Simulation summary

| compound | symmetry | system | functional | result |
|---|---|---|---|---|
| InGa5Te6 | - | freestanding sheet, biaxial strain ε∥ = -2.4% | DFT (PBEsol) | ionization potential (IP) 4.8 eV |
| InGaN2 | P-4m2 | -0.5% biaxial strain in the (001) plane | DFT-LDA | lowest zone-centre optic mode frequency (negative when imaginary) 145.4 cm-1 |